Simulation summary

formula & symmetry & system & functional & work function [eV] & experiment \\
\hline
Hf2Zr2Os2PdPtSb4 & R3m & (11-20) surface & r2SCAN & 4.10 & - \\
Ag3GeS4 & I-42m & (001) surface & r2SCAN+rVV10 & 5.87 & - \\
(001) Fe$_2$CoRh surface & #51 & - & r2SCAN & 4.90 & - \\
(0001) InSnBi surface & #194 & - & r2SCAN+rVV10 & 4.06 & - \\
SrCu4Sn2 & I4/mcm & (310) surface & r2SCAN & 3.89 & - \\
Mo2TcGe & P42/mmc & (221) surface & PBEsol & 4.33 & - \\
WC (tungsten carbide) & #225 & (100) slab & r2SCAN & 4.45 & WC (P-6m2): work function 4.3 eV (approximate value) \\
Sc4AsSe3 & P-3m1 & (10-12) surface & PBEsol & 2.81 & - \\
(01$\bar{1}$8) Ti$_4$CN$_3$ surface & #166 & - & r2SCAN & 3.04 & - \\
Mg2PbN & Cmcm & (061) surface & r2SCAN & 3.49 & - \\
LaSn$_3$ (lanthanum tristannide) & #166 & (10$\bar{1}$1) slab & LDA & 3.48 & - \\
(10$\bar{1}$2) PdAl$_3$O$_6$H$_2$ surface & #164 & - & r2SCAN & 4.86 & - \\
(110) YMnCo$_4$ surface & #216 & - & r2SCAN & 3.54 & - \\
Zr (zirconium) & #166 & (0001) slab & r2SCAN+D4 & 4.31 & Zr (P63/mmc): work function 4 eV (approximate mid-value of reported values) \\
(10$\bar{1}$) Hf$_3$CN surface & #12 & - & r2SCAN & 3.38 & - \\
ZnPdMg2Ge2 & P-4m2 & (100) face & r2SCAN & 3.89 & - \\
K2H & P-3m1 & (01-13) surface & r2SCAN & 2.19 & - \\
TaC & P63/mmc & (10-10) surface & r2SCAN & 3.94 & TaC (Fm-3m): work function 3.93 eV (298 K) \\
(111) CsCu$_3$S$_3$ surface & #223 & - & r2SCAN & 4.50 & - \\
ZrPd2 & I4/mmm & (110) surface & r2SCAN & 4.07 & - \\
(102) ScGeO surface & #129 & - & PBEsol & 3.87 & - \\
(0001) TaAlB$_4$ surface & #191 & - & r2SCAN & 4.92 & - \\
ZnSiAs$_2$ (zinc silicon arsenide) & #160 & (11$\bar{2}$0) slab & r2SCAN+rVV10 & 4.88 & - \\
Fe3Pt & Fm-3m & (331) surface & r2SCAN & 4.42 & - \\